Simulation summary

AlH3(N(CH3)3) adsorbed on Ru(0001)
functional: r2SCAN+rVV10//rev-vdW-DF2
remark: the same calculation in rev-vdW-DF2 missed its lab check on binding energies
harmonic free energy of adsorption at 10 Pa (200 °C): -3.41 eV
harmonic free energy of adsorption at 10 Pa (300 °C): -3.14 eV
harmonic free energy of adsorption at 10 Pa (400 °C): -2.88 eV

SiF₂ adsorbed on the Si/Ti termination of Ti₅Si₃(0001)
functional: optB88-vdW//rev-vdW-DF2
remark: the same calculation in rev-vdW-DF2 missed its lab check on binding energies; the program warned about an electronic state
harmonic free energy of adsorption at 10 Pa (200 °C): -1.31 eV
harmonic free energy of adsorption at 10 Pa (300 °C): -1.05 eV
harmonic free energy of adsorption at 10 Pa (400 °C): -0.78 eV

SiCl₃CH₂CHCH₂* on Si-terminated PtSi(011) (setting with b < a < c)
functional: optB88-vdW//rev-vdW-DF2
remark: the same calculation in rev-vdW-DF2 missed its lab check on binding energies
harmonic free energy of adsorption at 10 Pa (200 °C): -0.31 eV
harmonic free energy of adsorption at 10 Pa (300 °C): 0.00 eV
harmonic free energy of adsorption at 10 Pa (400 °C): 0.31 eV

SiHBr₃* on Mo(110)
functional: r2SCAN+rVV10//rev-vdW-DF2
remark: the same calculation in rev-vdW-DF2 missed its lab check on binding energies; some starts fell apart, so it may be short-lived
harmonic free energy of adsorption at 10 Pa (200 °C): 0.17 eV
harmonic free energy of adsorption at 10 Pa (300 °C): 0.42 eV
harmonic free energy of adsorption at 10 Pa (400 °C): 0.66 eV

Al(CH₃)Cl₂* on Rh(111)
functional: rev-vdW-DF2
remark: this method missed its lab check on binding energies
harmonic free energy of adsorption at 10 Pa (200 °C): -0.75 eV
harmonic free energy of adsorption at 10 Pa (300 °C): -0.49 eV
harmonic free energy of adsorption at 10 Pa (400 °C): -0.24 eV

cyclo[CH(SiCl₃)CHCHCHCH]* on Si-terminated tetragonal MoSi₂(112)
functional: r2SCAN+rVV10//rev-vdW-DF2
remark: the same calculation in rev-vdW-DF2 missed its lab check on binding energies
harmonic free energy of adsorption at 10 Pa (200 °C): -0.50 eV
harmonic free energy of adsorption at 10 Pa (300 °C): -0.19 eV
harmonic free energy of adsorption at 10 Pa (400 °C): 0.12 eV

HCN adsorbed on the Si-terminated HfSi(210) surface (b < c < a)
functional: optB88-vdW//rev-vdW-DF2
remark: the same calculation in rev-vdW-DF2 missed its lab check on binding energies
harmonic free energy of adsorption at 10 Pa (200 °C): -0.43 eV
harmonic free energy of adsorption at 10 Pa (300 °C): -0.17 eV
harmonic free energy of adsorption at 10 Pa (400 °C): 0.08 eV

atomic F adsorbed on Si-terminated NbSi2(10-12)
functional: r2SCAN+rVV10//rev-vdW-DF2
remark: the same calculation in rev-vdW-DF2 missed its lab check on binding energies
harmonic free energy of adsorption at 10 Pa (200 °C): -4.04 eV
harmonic free energy of adsorption at 10 Pa (300 °C): -3.83 eV
harmonic free energy of adsorption at 10 Pa (400 °C): -3.62 eV

adsorbed TaI₃ on Si-terminated TaSi₂(101̄2)
functional: rev-vdW-DF2
remark: this method missed its lab check on binding energies; the surface itself rearranges
harmonic free energy of adsorption at 10 Pa (200 °C): -3.61 eV
harmonic free energy of adsorption at 10 Pa (300 °C): -3.30 eV
harmonic free energy of adsorption at 10 Pa (400 °C): -2.99 eV

adsorbed O₂ on Si-terminated NiSi₂(111)
functional: RPBE//rev-vdW-DF2
remark: the same calculation in rev-vdW-DF2 missed its lab check on binding energies; some starts fell apart, so it may be short-lived
harmonic free energy of adsorption at 10 Pa (200 °C): -0.26 eV
harmonic free energy of adsorption at 10 Pa (300 °C): -0.04 eV
harmonic free energy of adsorption at 10 Pa (400 °C): 0.18 eV

AlH₂I adsorbed on Al-terminated γ-TiAl(110)
functional: RPBE//rev-vdW-DF2
remark: the same calculation in rev-vdW-DF2 missed its lab check on binding energies; a bond is so stretched that an adsorbate may be little more than its pieces
harmonic free energy of adsorption at 10 Pa (200 °C): -0.30 eV
harmonic free energy of adsorption at 10 Pa (300 °C): -0.03 eV
harmonic free energy of adsorption at 10 Pa (400 °C): 0.24 eV

SiCl2 adsorbed on Si-terminated ZrSi2(021) (axes c < a < b)
functional: rev-vdW-DF2
remark: this method missed its lab check on binding energies
harmonic free energy of adsorption at 10 Pa (200 °C): -1.02 eV
harmonic free energy of adsorption at 10 Pa (300 °C): -0.77 eV
harmonic free energy of adsorption at 10 Pa (400 °C): -0.51 eV

CpH adsorbed on Ni-terminated δ-Ni2Si(100) (axes b < a < c)
functional: optB88-vdW//rev-vdW-DF2
remark: the same calculation in rev-vdW-DF2 missed its lab check on binding energies
harmonic free energy of adsorption at 10 Pa (200 °C): -0.69 eV
harmonic free energy of adsorption at 10 Pa (300 °C): -0.41 eV
harmonic free energy of adsorption at 10 Pa (400 °C): -0.14 eV

CH₃C(O)NCH₂* on Ni(111)
functional: r2SCAN+rVV10//rev-vdW-DF2
remark: the same calculation in rev-vdW-DF2 missed its lab check on binding energies
harmonic free energy of adsorption at 10 Pa (200 °C): -1.17 eV
harmonic free energy of adsorption at 10 Pa (300 °C): -0.87 eV
harmonic free energy of adsorption at 10 Pa (400 °C): -0.57 eV

cyclo[CH2CH2CH2CH2CH2CH2CHCH] adsorbed on Al-terminated θ-CuAl2(001)
functional: r2SCAN+rVV10//rev-vdW-DF2
remark: the same calculation in rev-vdW-DF2 missed its lab check on binding energies
harmonic free energy of adsorption at 10 Pa (200 °C): -0.01 eV
harmonic free energy of adsorption at 10 Pa (300 °C): 0.27 eV
harmonic free energy of adsorption at 10 Pa (400 °C): 0.56 eV

Si-terminated C49-TiSi₂(021) slab (cell edges a < c < b) with adsorbed SiBrCl₃
functional: optB88-vdW//rev-vdW-DF2
remark: the same calculation in rev-vdW-DF2 missed its lab check on binding energies
harmonic free energy of adsorption at 10 Pa (200 °C): 0.77 eV
harmonic free energy of adsorption at 10 Pa (300 °C): 1.01 eV
harmonic free energy of adsorption at 10 Pa (400 °C): 1.26 eV

adsorbed SiF₃I on Si-terminated Mo₃Si(110)
functional: optB88-vdW//rev-vdW-DF2
remark: the same calculation in rev-vdW-DF2 missed its lab check on binding energies
harmonic free energy of adsorption at 10 Pa (200 °C): 0.67 eV
harmonic free energy of adsorption at 10 Pa (300 °C): 0.91 eV
harmonic free energy of adsorption at 10 Pa (400 °C): 1.15 eV

cyclo-C(CH₃)CH₂CH₂CH₂CH adsorbed on Ir(111)
functional: rev-vdW-DF2
remark: this method missed its lab check on binding energies
harmonic free energy of adsorption at 10 Pa (200 °C): -0.04 eV
harmonic free energy of adsorption at 10 Pa (300 °C): 0.26 eV
harmonic free energy of adsorption at 10 Pa (400 °C): 0.55 eV

PtO₂* on Pt(111)
functional: r2SCAN+rVV10//rev-vdW-DF2
remark: the same calculation in rev-vdW-DF2 missed its lab check on binding energies
harmonic free energy of adsorption at 10 Pa (200 °C): -2.33 eV
harmonic free energy of adsorption at 10 Pa (300 °C): -2.06 eV
harmonic free energy of adsorption at 10 Pa (400 °C): -1.80 eV

adsorbed CH₃N(CH₃)CH₂CH₂NCH₂ on Si-terminated CoSi₂(111)
functional: rev-vdW-DF2
remark: this method missed its lab check on binding energies
harmonic free energy of adsorption at 10 Pa (200 °C): -0.38 eV
harmonic free energy of adsorption at 10 Pa (300 °C): -0.05 eV
harmonic free energy of adsorption at 10 Pa (400 °C): 0.28 eV

W(C₆H₆)₂/t-WSi₂(112) (Si-terminated)
functional: r2SCAN+rVV10//rev-vdW-DF2
remark: the same calculation in rev-vdW-DF2 missed its lab check on binding energies
harmonic free energy of adsorption at 10 Pa (200 °C): -0.02 eV
harmonic free energy of adsorption at 10 Pa (300 °C): 0.25 eV
harmonic free energy of adsorption at 10 Pa (400 °C): 0.51 eV

atomic I adsorbed on Mo/N-terminated β-Mo2N(001)
functional: RPBE//rev-vdW-DF2
remark: the same calculation in rev-vdW-DF2 missed its lab check on binding energies
harmonic free energy of adsorption at 10 Pa (200 °C): -2.08 eV
harmonic free energy of adsorption at 10 Pa (300 °C): -1.87 eV
harmonic free energy of adsorption at 10 Pa (400 °C): -1.67 eV

PH₃ adsorbed on the (010) surface of NiSi with mixed Ni/Si termination (lattice parameters b < a < c)
functional: optB88-vdW//rev-vdW-DF2
remark: the same calculation in rev-vdW-DF2 missed its lab check on binding energies
harmonic free energy of adsorption at 10 Pa (200 °C): 0.17 eV
harmonic free energy of adsorption at 10 Pa (300 °C): 0.40 eV
harmonic free energy of adsorption at 10 Pa (400 °C): 0.62 eV

Al(CH₃CH(CH₃)O)Cl₂/Al₃Ti(110) (Al-terminated)
functional: rev-vdW-DF2
remark: this method missed its lab check on binding energies
harmonic free energy of adsorption at 10 Pa (200 °C): -1.25 eV
harmonic free energy of adsorption at 10 Pa (300 °C): -0.96 eV
harmonic free energy of adsorption at 10 Pa (400 °C): -0.68 eV